Nb3MoS7Se (R3m) was studied in r2SCAN+rVV10, where its lattice constant a equals 3.317 Å and its lattice constant c equals 73.35 Å.
The (100) surface of Y3Ge2 (P4/mbm) (11.3 Å film) was studied in HSE06 hybrid DFT, where its calculated band gap equals 0.00 eV.